1. monoclinic K3Rb5S4 [Pm]: PBEsol directional harmonic mean hole mass ⟨1/mh*⟩⁻¹ 1.702 m_0, Hill shear modulus 7.18 GPa, polycrystalline Young's modulus (Hill) 18.95 GPa, isotropic Poisson ratio (VRH) 0.319, vL (polycrystal) 3.072 km/s
2. Li2TeIBr5 [Cm]: r2SCAN+D3(BJ) directional harmonic mean hole mass ⟨1/mh*⟩⁻¹ 0.829 m_0, frequency of the highest optical mode at Γ in the computed cell 271.8 cm-1, ΔH_mix relative to Li2TeI6 (P-31m) and Li2TeBr6 (P-31m) 3.359 meV atom⁻¹
3. rhombohedral LiNaCsP [R3m]: OFR2 (remark: doubtful: the gap is so narrow that the bands may be inverted) directional harmonic mean hole mass ⟨1/mh*⟩⁻¹ 0.804 m_0
4. tetragonal Cd4BeS5 [I-4m2]: PBEsol directional harmonic mean hole mass ⟨1/mh*⟩⁻¹ 0.336 m_0, Hill shear modulus 21.43 GPa, polycrystalline Young's modulus (Hill) 58.05 GPa, stiffness matrix element C11 97.05 GPa, stiffness matrix element C12 38.58 GPa
5. rhombohedral MgB2SiO6 [R-3]: r²SCAN (remark: doubtful) directional harmonic mean hole mass ⟨1/mh*⟩⁻¹ 1.403 m_0
6. monoclinic KRbTe5 [Cm]: r²SCAN directional harmonic mean hole mass ⟨1/mh*⟩⁻¹ 0.354 m_0, Hill shear modulus 7.67 GPa, polycrystalline Young's modulus (Hill) 19.83 GPa, isotropic Poisson ratio (VRH) 0.292, vL (polycrystal) 2.379 km/s
7. tetragonal CuNa4KO2Se [P4/mmm]: LDA+U directional harmonic mean hole mass ⟨1/mh*⟩⁻¹ 0.813 m_0
8. triclinic HfS2BrCl [P1]: r2SCAN+D3(BJ) directional harmonic mean hole mass ⟨1/mh*⟩⁻¹ 1.995 m_0, frequency of the highest optical mode at Γ in the computed cell 553.8 cm-1, ΔH_mix relative to HfS2Br2 (P-1) and HfS2Cl2 (P-1) 5.015 meV atom⁻¹
9. Cs3KMoWO8 [P3m1]: mTASK (remark: doubtful) directional harmonic mean hole mass ⟨1/mh*⟩⁻¹ 6.483 m_0
10. orthorhombic PdCs2O2 [Cmc21]: r²SCAN directional harmonic mean hole mass ⟨1/mh*⟩⁻¹ 2.098 m_0
11. rhombohedral Al4CdAs4Te [R3m]: mBEEF directional harmonic mean hole mass ⟨1/mh*⟩⁻¹ 0.396 m_0
12. rhombohedral Al3InPSb3 [R3m]: PBEsol (remark: doubtful: the gap is so narrow that the bands may be inverted) directional harmonic mean hole mass ⟨1/mh*⟩⁻¹ 0.145 m_0
13. Ca2TeCl2 [P-3m1]: LDA directional harmonic mean hole mass ⟨1/mh*⟩⁻¹ 0.571 m_0, Hill shear modulus 21.14 GPa, polycrystalline Young's modulus (Hill) 55.60 GPa, stiffness matrix element C11 70.82 GPa, stiffness matrix element C12 36.66 GPa
14. Ca2ScAuO6 [Fm-3m]: PBEsol (remark: doubtful) directional harmonic mean hole mass ⟨1/mh*⟩⁻¹ 1.967 m_0
15. Hg4ZnS4Se [R3m]: TASK directional harmonic mean hole mass ⟨1/mh*⟩⁻¹ 0.188 m_0
16. orthorhombic Rb4IBr3F4 [Amm2]: HISS directional harmonic mean hole mass ⟨1/mh*⟩⁻¹ 1.727 m_0, Hill shear modulus 6.37 GPa, polycrystalline Young's modulus (Hill) 17.15 GPa, frequency of the highest optical mode at Γ in the computed cell 307.6 cm-1, ΔH_mix relative to RbBrF (I4/mmm) and RbIF (I4/mmm) -7.855 meV atom⁻¹, isotropic Poisson ratio (VRH) 0.346
17. rhombohedral Ca2CdMgO4 [R3m]: r²SCAN directional harmonic mean hole mass ⟨1/mh*⟩⁻¹ 1.178 m_0
18. CsPSO2 [Immm]: PBEsol+D3(BJ) (remark: doubtful: it relaxed to a cell whose proportions differ from the given one's by over 8%) directional harmonic mean hole mass ⟨1/mh*⟩⁻¹ 1.831 m_0, ΔH_mix relative to CsPS3 (Immm) and CsPO3 (Immm) 75.25 meV atom⁻¹
19. cubic LuSr2AsO6 [Fm-3m]: r²SCAN (remark: doubtful) directional harmonic mean hole mass ⟨1/mh*⟩⁻¹ 1.581 m_0
20. Ca4Si2Se7S [Pm]: r²SCAN directional harmonic mean hole mass ⟨1/mh*⟩⁻¹ 0.883 m_0, frequency of the highest optical mode at Γ in the computed cell 483.4 cm-1, ΔH_mix relative to Ca2SiS4 (Ama2) and Ca2SiSe4 (Ama2) -6.993 meV atom⁻¹
21. monoclinic SbGa3Se4S2 [Cm]: AK13 (remark: doubtful) directional harmonic mean hole mass ⟨1/mh*⟩⁻¹ 1.393 m_0
22. trigonal Cu3RbSe2 [P-3m1]: PBEsol directional harmonic mean hole mass ⟨1/mh*⟩⁻¹ 0.537 m_0, Hill shear modulus 10.51 GPa, polycrystalline Young's modulus (Hill) 26.54 GPa, stiffness matrix element C11 42.15 GPa, stiffness matrix element C12 12.77 GPa
23. monoclinic Tl2Na2Se5S [Cm]: PBEsol directional harmonic mean hole mass ⟨1/mh*⟩⁻¹ 0.540 m_0, Hill shear modulus 10.20 GPa, polycrystalline Young's modulus (Hill) 25.85 GPa, frequency of the highest optical mode at Γ in the computed cell 300.6 cm-1, ΔH_mix relative to NaTlS3 (Cm) and NaTlSe3 (Cm) 20.12 meV atom⁻¹, isotropic Poisson ratio (VRH) 0.267
24. rhombohedral BeLiP [R-3m]: WC directional harmonic mean hole mass ⟨1/mh*⟩⁻¹ 0.334 m_0